Simulation summary

crystal & symmetry & theory & remark & bulk modulus [GPa] \\
\hline
BrCa₂FeO₃ & P4/nmm & rVV10 & not the ground state & 51 \\
Pd₅Te & Cmmm & MACE-MPA-0 (machine-learned potential) & - & 139 \\
AlCMo₂ & R3m & MACE-MPA-0 (machine-learned potential) & - & 188 \\
Au₂BaSn & R-3m & GGA-PBEsol & - & 52 \\
chalcopyrite As₂MgSi & - & GGA-PBEsol & - & 63 \\
Br₂CsH & I4/mcm & WC & - & 12 \\
CdKRbSn & Amm2 & r²SCAN & - & 15 \\
Al₆AsGa₂N₆P & Cm & SevenNet-l3i5 (machine-learned potential) & - & 121 \\